hydrogenated amorphous SiC with 42 atomic percent hydrogen (simulated as Si40C44H60), reaction Si-C + CH3OH → Si-OCH3 + H-C of one molecule with one Si-C bond, at one 1.88 Å bond picked for a low transition state, with the attacked Si bonded to 4 C, and the leaving C to 4 Si at angles of 85°, 119° and 137° to the bond, at the transition state | r2SCAN+rVV10 (remark: the glass is a bond-switching model; other bonds change too; the attacked bond doesn't fully break) | imaginary frequency (rest of the glass fixed): 802 cm⁻¹ | d(Si–C) between the attacked and leaving atoms: 2.00 angstrom | Si–O_mol distance at the attacked Si: 2.32 angstrom | separation of the migrating hydrogen from the molecule-derived oxygen: 1.39 angstrom | internuclear distance r from the migrating H to the leaving-group C: 1.30 angstrom